| Compound | Space group | Case | Functional | Remark | Result |
|---|---|---|---|---|---|
| ZrNi2Si | P63/mmc | - | hybrid DFT (HSE06) | - | average DOS within approximately ±0.2 eV of the Fermi level 0.548 states/eV per atom |
| Ni10Al2Se3S | Amm2 | - | r2SCAN+rVV10 | - | cell volume per atom 14.1 Å³/atom |
| In2V2O7 | C2/m | - | DFT-PBEsol | - | lowest Γ-point phonon frequency excluding acoustic modes (imaginary reported as negative) 117.0 cm-1 |
| ε-FeSi | P213 | Ir substituting for Fe, 1 of 16 replaced | DFT (r2SCAN) | doubtful: the moment doesn't fit the electron count, so bands are partly filled on this k-mesh | cell spin magnetic moment 15.31 μB; maximum local spin moment 1.703 μB |
| Cu5Al | P-62m | (10-10) surface, 11.5-Å-thick slab | vdW-DF3-opt2 | - | electron work function 4.76 eV |
| NaMoTl2F6 | Fm-3m | Sn substituting for Tl, 1 of 8 replaced | hybrid DFT (HSE06) | doubtful: the moment doesn't fit the electron count, so bands are partly filled on this k-mesh | theoretical largest energy gap near the Fermi level 2.543 eV; theoretical E_gap (HOMO-LUMO) 0.000 eV; cell spin magnetic moment 11.75 μB; maximum local spin moment 1.971 μB |
| TiCoSi | P-62m | Ag substituting for Ti, 1 of 9 replaced | DFT (LDA) | doubtful: it includes the strain energy of another functional's geometry | substitution energy 2.54 eV |
| GaBNP | P3m1 | (11-20) surface, 6.4-Å-thick slab | DFT (r2SCAN) | - | ionisation energy 5.49 eV |
| Y2CoIn8 | Cmmm | Lu substituting for Y, 1 in 6 | DFT (r2SCAN) | - | substitution energy 0.45 eV |
| CsRbHgSn | Amm2 | neutral Sn vacancy (6-fold site), 32-atom supercell, elemental reference states | optB88-vdW | doubtful: it includes the strain energy of another functional's geometry | E_form 2.13 eV |
| V6SnGe | Pm-3 | - | HISS | - | average DOS within approximately ±0.4 eV of the Fermi level 0.752 states/eV per atom |
| Ga2Te2Se | Cc | - | OFR2 | doubtful: it includes the strain energy of another functional's geometry | E_form -0.43 eV per atom |